{"compound": "gas-phase conversion of Ta(NH2)3Cl2 to Ta(NH2)4Cl via protonolysis by NH3 with release of HCl", "method": "transition-state theory with Eckart tunneling on ωB97M-V//ωB97X-D3(BJ)", "remark": "this method missed its lab check on rates", "common logarithm of the limiting high-pressure reaction probability per collision at 100 °C": -10.8, "common logarithm of the limiting high-pressure reaction probability per collision at 200 °C": -9.4, "common logarithm of the limiting high-pressure reaction probability per collision at 300 °C": -8.6, "common logarithm of the limiting high-pressure reaction probability per collision at 400 °C": -7.9}
{"compound": "vapor-phase conversion of Ta(CH3)3Cl2 to Ta(CH3C(O)O)(CH3)2Cl2 by protonolysis with CH3C(O)OH (byproduct CH4)", "method": "transition-state theory with Eckart tunneling on ωB97M-V//ωB97X-D3(BJ)", "remark": "this method missed its lab check on rates", "common logarithm of the limiting high-pressure reaction probability per collision at 100 °C": -6.9, "common logarithm of the limiting high-pressure reaction probability per collision at 200 °C": -6.8, "common logarithm of the limiting high-pressure reaction probability per collision at 300 °C": -6.7, "common logarithm of the limiting high-pressure reaction probability per collision at 400 °C": -6.7}
{"compound": "gas-phase reaction of RhH(CO)3 with Si2H6 giving the oxidative-addition product RhH(SiH3)2(CO)3", "method": "transition-state theory with Eckart tunneling on ωB97M-V//ωB97X-D3(BJ)", "remark": "this method missed its lab check on rates; may be far slower at low pressure", "common logarithm of the limiting high-pressure reaction probability per collision at 100 °C": -7.6, "common logarithm of the limiting high-pressure reaction probability per collision at 200 °C": -7.1, "common logarithm of the limiting high-pressure reaction probability per collision at 300 °C": -6.8, "common logarithm of the limiting high-pressure reaction probability per collision at 400 °C": -6.5}
{"compound": "gas-phase ligand-exchange reaction TiBr4 + Ga(CH3)3 → Ti(CH3)Br3 + Ga(CH3)2Br", "method": "transition-state theory with Eckart tunneling on ωB97M-V//ωB97X-D3(BJ)", "remark": "not checked against measurements", "common logarithm of the limiting high-pressure reaction probability per collision at 100 °C": -7.9, "common logarithm of the limiting high-pressure reaction probability per collision at 200 °C": -7.5, "common logarithm of the limiting high-pressure reaction probability per collision at 300 °C": -7.3, "common logarithm of the limiting high-pressure reaction probability per collision at 400 °C": -7.0}
{"compound": "gas-phase protolysis Pt(CH3)(cod)F + HF → Pt(cod)F2 + CH4", "system": "cod: 1,5-cyclooctadiene", "method": "transition-state theory with Eckart tunneling on ωB97M-V//ωB97X-D3(BJ)", "remark": "this method missed its lab check on rates", "common logarithm of the limiting high-pressure reaction probability per collision at 100 °C": -21.6, "common logarithm of the limiting high-pressure reaction probability per collision at 200 °C": -18.0, "common logarithm of the limiting high-pressure reaction probability per collision at 300 °C": -15.7, "common logarithm of the limiting high-pressure reaction probability per collision at 400 °C": -14.0}
{"compound": "homogeneous gas-phase Ta((CH3)3CN)(N(CH3)2)3 + Si2H6 reaction producing Ta(SiH3NC(CH3)3)(N(CH3)2)3(SiH3)", "method": "transition-state theory with Eckart tunneling on ωB97M-V//ωB97X-D3(BJ)", "remark": "not checked against measurements; a lower saddle may exist; may be far slower at low pressure", "common logarithm of the limiting high-pressure reaction probability per collision at 100 °C": -24.1, "common logarithm of the limiting high-pressure reaction probability per collision at 200 °C": -20.4, "common logarithm of the limiting high-pressure reaction probability per collision at 300 °C": -17.9, "common logarithm of the limiting high-pressure reaction probability per collision at 400 °C": -16.2}
{"compound": "gas-phase reaction of Pt(CH3)2(CO) with SiH2Cl2 giving the oxidative-addition product Pt(SiH2Cl)(CH3)2Cl(CO)", "method": "transition-state theory with Eckart tunneling on ωB97M-V//ωB97X-D3(BJ)", "remark": "this method missed its lab check on rates; overstated, as the saddle lies below the reactants; may be far slower at low pressure", "common logarithm of the limiting high-pressure reaction probability per collision at 100 °C": -4.0, "common logarithm of the limiting high-pressure reaction probability per collision at 200 °C": -4.5, "common logarithm of the limiting high-pressure reaction probability per collision at 300 °C": -4.7, "common logarithm of the limiting high-pressure reaction probability per collision at 400 °C": -4.9}
{"compound": "gas-phase conversion of GeCl4 to GeCl3OC(CH3)(O) via protonolysis by CH3C(O)OH with release of HCl", "method": "transition-state theory with Eckart tunneling on ωB97M-V//ωB97X-D3(BJ)", "remark": "this method missed its lab check on rates", "common logarithm of the limiting high-pressure reaction probability per collision at 100 °C": -13.8, "common logarithm of the limiting high-pressure reaction probability per collision at 200 °C": -12.0, "common logarithm of the limiting high-pressure reaction probability per collision at 300 °C": -10.9, "common logarithm of the limiting high-pressure reaction probability per collision at 400 °C": -10.0}
{"compound": "gas-phase conversion of TiF4 to Ti(PH2)F3 via protonolysis by PH3 with release of HF", "method": "transition-state theory with Eckart tunneling on ωB97M-V//ωB97X-D3(BJ)", "remark": "this method missed its lab check on rates", "common logarithm of the limiting high-pressure reaction probability per collision at 100 °C": -27.0, "common logarithm of the limiting high-pressure reaction probability per collision at 200 °C": -22.1, "common logarithm of the limiting high-pressure reaction probability per collision at 300 °C": -18.9, "common logarithm of the limiting high-pressure reaction probability per collision at 400 °C": -16.5}
{"compound": "gas-phase protolysis Cu(P(CH3)3)Cp + N2H4 → Cu(P(CH3)3)(NH2NH) + CpH", "method": "transition-state theory with Eckart tunneling on ωB97M-V//ωB97X-D3(BJ)", "remark": "this method missed its lab check on rates", "common logarithm of the limiting high-pressure reaction probability per collision at 100 °C": -19.3, "common logarithm of the limiting high-pressure reaction probability per collision at 200 °C": -16.4, "common logarithm of the limiting high-pressure reaction probability per collision at 300 °C": -14.5, "common logarithm of the limiting high-pressure reaction probability per collision at 400 °C": -13.1}
{"compound": "gas-phase conversion of RuH(O)F3 to RuH2(O)F2 via protonolysis by H2 with release of HF", "method": "transition-state theory with Eckart tunneling on ωB97M-V//ωB97X-D3(BJ)", "remark": "this method missed its lab check on rates; a species has a lower, rearranged form", "common logarithm of the limiting high-pressure reaction probability per collision at 100 °C": -18.4, "common logarithm of the limiting high-pressure reaction probability per collision at 200 °C": -15.2, "common logarithm of the limiting high-pressure reaction probability per collision at 300 °C": -13.2, "common logarithm of the limiting high-pressure reaction probability per collision at 400 °C": -11.7}
{"compound": "gas-phase abstraction from SiH2I2 by GeH3 to form SiH2I and GeH3I", "method": "transition-state theory with Eckart tunneling on ωB97M-V//ωB97X-D3(BJ)", "common logarithm of the limiting high-pressure reaction probability per collision at 100 °C": -8.0, "common logarithm of the limiting high-pressure reaction probability per collision at 200 °C": -7.1, "common logarithm of the limiting high-pressure reaction probability per collision at 300 °C": -6.4, "common logarithm of the limiting high-pressure reaction probability per collision at 400 °C": -6.0}
{"compound": "gas-phase abstraction from SiH(CH3)3 by CF3 to form Si(CH3)3 and CHF3", "method": "transition-state theory with Eckart tunneling on ωB97M-V//ωB97X-D3(BJ)", "common logarithm of the limiting high-pressure reaction probability per collision at 100 °C": -6.0, "common logarithm of the limiting high-pressure reaction probability per collision at 200 °C": -5.7, "common logarithm of the limiting high-pressure reaction probability per collision at 300 °C": -5.4, "common logarithm of the limiting high-pressure reaction probability per collision at 400 °C": -5.2}
{"compound": "gas-phase conversion of ZrCl4 to Zr(CH3CH2O)Cl3 via protonolysis by CH3CH2OH with release of HCl", "method": "transition-state theory with Eckart tunneling on ωB97M-V//ωB97X-D3(BJ)", "remark": "this method missed its lab check on rates", "common logarithm of the limiting high-pressure reaction probability per collision at 100 °C": -4.3, "common logarithm of the limiting high-pressure reaction probability per collision at 200 °C": -4.5, "common logarithm of the limiting high-pressure reaction probability per collision at 300 °C": -4.5, "common logarithm of the limiting high-pressure reaction probability per collision at 400 °C": -4.6}
{"compound": "the gas-phase protolysis TaHCp2Cl2 + HCl → TaCp2Cl3 + H2", "method": "transition-state theory with Eckart tunneling on ωB97M-V//ωB97X-D3(BJ)", "remark": "this method missed its lab check on rates", "common logarithm of the limiting high-pressure reaction probability per collision at 100 °C": -19.0, "common logarithm of the limiting high-pressure reaction probability per collision at 200 °C": -15.9, "common logarithm of the limiting high-pressure reaction probability per collision at 300 °C": -13.9, "common logarithm of the limiting high-pressure reaction probability per collision at 400 °C": -12.5}
{"compound": "gas-phase protolysis Ru(acac)2(CO)2 + H2O2 → Ru(acac)(OOH)(CO)2 + Hacac", "system": "Hacac: acetylacetone (enol), acac: acetylacetonate", "method": "transition-state theory with Eckart tunneling on ωB97M-V//ωB97X-D3(BJ)", "remark": "this method missed its lab check on rates; part of the path wasn't followed, so the barrier may be higher", "common logarithm of the limiting high-pressure reaction probability per collision at 100 °C": -11.1, "common logarithm of the limiting high-pressure reaction probability per collision at 200 °C": -8.6, "common logarithm of the limiting high-pressure reaction probability per collision at 300 °C": -7.7, "common logarithm of the limiting high-pressure reaction probability per collision at 400 °C": -7.2}